Within optB88-vdW//rev-vdW-DF2, the reaction Hf(N(CH3)2)4(NH)* → Hf(N(CH3)2)3(NH)* + N(CH3)2* on Hf/N-terminated HfN(100) (remark: this method puts whole depositions too far uphill) is found to have a ΔEr (each adsorbed species calculated separately) of -0.26 eV.

Within rev-vdW-DF2, CH2* on Si-terminated NbSi2(10-12) precovered by CH3* at 7.8 nm⁻² (supercell area of 1.53 nm²) (remark: this method missed its lab check on clean surfaces; the surface itself rearranges; an adsorbed state may be short-lived; may include a further rebuilding of the surface) is found to have a ΔEf [CH4(g)/H2(g) reference] of 1.17 eV and a shift in adsorption energy vs. the clean surface (positive if weaker) of 0.73 eV.

Within r2SCAN+rVV10, α-quartz SiO2(0001) with 9.7 F per nm², after adsorption of 0.7 HF per nm² (1.44 nm² supercell) (remark: a rebuilt layer, which a real surface needn't reach) is found to have a vacuum level offset between the modified and unmodified surfaces (modified minus unmodified), referenced to the bulk-like region of the slab of -0.05 eV.

A Cl atom (in ClH2Si; bonded to Si; accepting an H bond from O) of reacted SiH2Cl2 (split into ClH2Si (on O) and Cl (on Ta)) on amorphous Ta2O5 with 4.7 OH per nm² (coverage 0.79 per nm²) was studied in PBEsol ΔSCF on r2SCAN+rVV10 geometries (remark: its lab check passed, but had no case like this; one small patch, and a learned potential made the glass; the surface is metastable, as it has a lower form; other products may be lower), where its Cl 2p3/2 BE (vs. E_vac of the adsorbate-free surface, one-point calibration to experiment) equals 204.70 eV.